Calculated properties

BaLaGaO4 (P212121) was studied in DFT (r2SCAN), where its C11 equals 196 GPa, its C12 equals 54.7 GPa, its C13 equals 75.7 GPa, its C22 equals 156 GPa, its C23 equals 82.5 GPa and its C33 equals 197 GPa. AgNbS3 (Cmcm) was studied in r²SCAN with spin–orbit coupling (remark: The undoped crystal's own electrons and holes change the coefficient by 10 μV/K or more up to 10¹⁹ per cm³ at 300 K, up to 10²⁰ at 600 K and up to 10²⁰ at 900 K, and the second set's often at heavier doping and lower temperature too. Those values hang on the overlap, and on giving electrons and holes the same relaxation time. r2SCAN can close a real gap. HSE06 gives these bands a gap of 0.29 eV), where its relaxation-time-normalized electrical conductivity of the undoped crystal parallel to the a axis at room temperature equals 1.7 ×10¹⁸ per Ω m s, its relaxation-time-normalized electrical conductivity of the undoped crystal parallel to the a axis at 600 K equals 2.8 ×10¹⁸ per Ω m s, its relaxation-time-normalized electrical conductivity of the undoped crystal parallel to the a axis at 900 K equals 4.4 ×10¹⁸ per Ω m s, its σ_b/τ (undoped, 300 K) equals 1.8 ×10¹⁸ per Ω m s, its σ_b/τ (undoped, 600 K) equals 3.2 ×10¹⁸ per Ω m s and its σ_b/τ (undoped, 900 K) equals 5.0 ×10¹⁸ per Ω m s.